First-principles data

BeZnS₂ in P3m1, trigonal by DFT (PBEsol) → bulk modulus 86 GPa
GaSb by DFT (PBEsol) → bulk modulus 52 GPa; vs measured: bulk modulus = 56 GPa (polycrystal, 298 K)
MgCN₂ in C2/m, monoclinic by DFT (PBEsol) → bulk modulus 104 GPa
wurtzite CdTe by DFT (PBE) → bulk modulus 36 GPa; vs measured: CdTe (zincblende, F-43m): bulk modulus = 42 GPa